First-principles data

| Formula | System | Theory | Remark | ¹⁷O isotropic hyperfine coupling constant [MHz] | ¹⁷O axial hyperfine parameter b with A∥ = a + 2b [MHz] | Voronoi spin population of the atom [electrons] |
|---|---|---|---|---|---|---|
| alpha-quartz SiO2 | C replacing Si paired with Ge replacing Si, charge -1, spin 1/2, about C1 symmetry, nucleus: O with 1 Si at 1.60 Å and 1 Ge at 1.90 Å, 1.9 Å from the atom with the most spin | DD-PBE0 on HSE06 geometries | this charge is never the stable one | -122 | -30.7 | 0.181 |